First-principles data

| formula | space group | functional | result |
|---|---|---|---|
| Bi5Al3Br12 | R-3c | r2SCAN+rVV10 | magnetization M 0.00 μB per atom |
| diindium pentatelluride | Cc | HSE06+D3 | calculated direct band gap 1.55 eV; calculated band-gap energy (incl. SOC) 1.29 eV; theoretical density 6.30 g/cm³; formation energy with respect to competing phases 0 meV per atom |